Computed values

| compound | space group | system | functional | density of states within about 0.2 eV of the Fermi level [states/eV per atom] | energy relative to the unstrained cell [meV/atom] | uniaxial stress, positive in tension [GPa] |
|---|---|---|---|---|---|---|
| β-strontium disilicide | No. 141 | +1.2% uniaxial strain along [001] | PBEsol | 0.288 | 1.302 | 1.627 |